Calculated properties

At the r²SCAN+U level, Pb2CoTaO6 (Imm2) shows a highest magnetic moment on any atom of 3.00 μ_B, a volume magnetization μ0M of 0.00 T and an energetic preference for ferromagnetism over the lowest-lying alternative ordering of -24 meV per magnetic atom.

According to DFT (r2SCAN), CeIrGe (Pnma) has a highest magnetic moment on any atom of 0.61 μ_B, a volume magnetization μ0M of 0.17 T, a magnitude of the spin polarization at the Fermi level of 49 % and an energetic preference for ferromagnetism over the lowest-lying alternative ordering of 10 meV per magnetic atom.

According to DFT (r2SCAN), MnZnGe (P4/nmm) (remark: the magnetic order is undecided) has a highest magnetic moment on any atom of 3.35 μ_B, a volume magnetization μ0M of 0.00 T, a magnitude of the spin polarization at the Fermi level of 0.0 % and an energetic preference for ferromagnetism over the lowest-lying alternative ordering of -1.6 meV per magnetic atom.

According to DFT (PBE), KAgNi2F6 (Fm-3m) has a highest magnetic moment on any atom of 1.55 μ_B, a volume magnetization μ0M of 0.00 T and an energetic preference for ferromagnetism over the lowest-lying alternative ordering of -193 meV per magnetic atom.

At the DFT (r2SCAN) level, Mg2FeAl3S8 (Imm2) shows a highest magnetic moment on any atom of 3.58 μ_B, a volume magnetization μ0M of 0.00 T and an energetic preference for ferromagnetism over the lowest-lying alternative ordering of -88 meV per magnetic atom.

At the r²SCAN+rVV10 level, Pb3EuSe4 (Cmmm) (remark: the magnetic order is undecided) shows a highest magnetic moment on any atom of 6.82 μ_B, a volume magnetization μ0M of 0.35 T, a magnitude of the spin polarization at the Fermi level of 73 % and an energetic preference for ferromagnetism over the lowest-lying alternative ordering of 1 meV per magnetic atom.

According to DFT (r2SCAN), NaEuPt2Tl (Cc) has a highest magnetic moment on any atom of 6.74 μ_B, a volume magnetization μ0M of 0.70 T, a magnitude of the spin polarization at the Fermi level of 50 % and an energetic preference for ferromagnetism over the lowest-lying alternative ordering of 2 meV per magnetic atom.

At the DFT (r2SCAN) level, KFe3SiO7 (P312) shows a highest magnetic moment on any atom of 3.77 μ_B, a volume magnetization μ0M of 0.00 T and an energetic preference for ferromagnetism over the lowest-lying alternative ordering of -329 meV per magnetic atom.

At the DFT (r2SCAN) level, Li2AgF4 (P2_1/c) shows a highest magnetic moment on any atom of 0.47 μ_B, a volume magnetization μ0M of 0.00 T and an energetic preference for ferromagnetism over the lowest-lying alternative ordering of -79 meV per magnetic atom.

According to DFT (r2SCAN), MnFe2CoRh2 (P-3m1) has a highest magnetic moment on any atom of 3.77 μ_B, a volume magnetization μ0M of 2.06 T, a magnitude of the spin polarization at the Fermi level of 25 % and an energetic preference for ferromagnetism over the lowest-lying alternative ordering of 126 meV per magnetic atom.

At the DFT (r2SCAN) level, Na2MnSe4 (I-42d) shows a highest magnetic moment on any atom of 4.23 μ_B, a volume magnetization μ0M of 0.00 T and an energetic preference for ferromagnetism over the lowest-lying alternative ordering of -59 meV per magnetic atom.

According to r²SCAN+U, FeF2 (iron(II) fluoride) (Imma) has a highest magnetic moment on any atom of 3.36 μ_B, a volume magnetization μ0M of 0.00 T and an energetic preference for ferromagnetism over the lowest-lying alternative ordering of -24 meV per magnetic atom. In experiments on FeF2 (P42/mnm), the ordered moment is 4 μB (for Fe, 23 K). In experiments on FeF2 (amorphous), the saturation moment per atom is 1.3 μB (film, approximate; saturated at high field, below 21 K, magnetization).

According to r²SCAN+U, K5Ni2F12 (R3m) has a highest magnetic moment on any atom of 2.22 μ_B and a volume magnetization μ0M of 0.11 T.

At the r²SCAN+U level, LiNiO2 (C2/c) shows a highest magnetic moment on any atom of 1.01 μ_B and a volume magnetization μ0M of 0.00 T.

At the DFT (r2SCAN) level, Ti2TaC2 (P6_3/mmc) shows a highest magnetic moment on any atom of 0.17 μ_B, a volume magnetization μ0M of 0.13 T, a magnitude of the spin polarization at the Fermi level of 12 % and an energetic preference for ferromagnetism over the lowest-lying alternative ordering of 18 meV per magnetic atom.

According to DFT (r2SCAN), Mn7O8 (Fm-3m) has a highest magnetic moment on any atom of 4.17 μ_B, a volume magnetization μ0M of 0.21 T and an energetic preference for ferromagnetism over the lowest-lying alternative ordering of -94.1 meV per magnetic atom.

At the DFT (r2SCAN) level, Co4ZnSi3 (R3) shows a highest magnetic moment on any atom of 0.69 μ_B, a volume magnetization μ0M of 0.29 T, a magnitude of the spin polarization at the Fermi level of 44 % and an energetic preference for ferromagnetism over the lowest-lying alternative ordering of 27 meV per magnetic atom.

At the DFT (r2SCAN) level, Rb3CuO3 (P-62m) shows a highest magnetic moment on any atom of 0.77 μ_B, a volume magnetization μ0M of 0.00 T and an energetic preference for ferromagnetism over the lowest-lying alternative ordering of -4.9 meV per magnetic atom.

At the r²SCAN+U level, K3Fe2(PO4)3 (C2/c) shows a highest magnetic moment on any atom of 4.00 μ_B, a volume magnetization μ0M of 0.00 T and an energetic preference for ferromagnetism over the lowest-lying alternative ordering of -11 meV per magnetic atom.

At the DFT (r2SCAN) level, YMnGe (Pnma) shows a highest magnetic moment on any atom of 3.81 μ_B, a volume magnetization μ0M of 0.00 T, a magnitude of the spin polarization at the Fermi level of 0.0 % and an energetic preference for ferromagnetism over the lowest-lying alternative ordering of -70 meV per magnetic atom.

At the r²SCAN+U level, TiF2 (titanium difluoride) (P-31m) shows a highest magnetic moment on any atom of 1.44 μ_B.

At the r²SCAN+U level, Cd3Mn2O5 (R-3m) shows a highest magnetic moment on any atom of 4.29 μ_B, a volume magnetization μ0M of 0.00 T, a magnitude of the spin polarization at the Fermi level of 0.0 % and an energetic preference for ferromagnetism over the lowest-lying alternative ordering of -9 meV per magnetic atom.

According to r²SCAN+U, Na3FePtO5 (C2/m) (remark: the magnetic order is undecided) has a highest magnetic moment on any atom of 3.98 μ_B, a volume magnetization μ0M of 0.52 T and an energetic preference for ferromagnetism over the lowest-lying alternative ordering of 0.0 meV per magnetic atom.

According to DFT (r2SCAN), SrOsO4 (Pc) has a highest magnetic moment on any atom of 0.62 μ_B, a volume magnetization μ0M of 0.00 T and an energetic preference for ferromagnetism over the lowest-lying alternative ordering of -77 meV per magnetic atom.